According to r²SCAN+rVV10 shifted to the HSE06 gap, C28H20CoN8O12 (C2) has a real part of the refractive index at 589 nm with the electric field 45° off the a axis of 1.61, an index of refraction for b-polarized light (589 nm) of 1.81 and a 589 nm refractive index for polarization 30° off the c-axis of 1.87.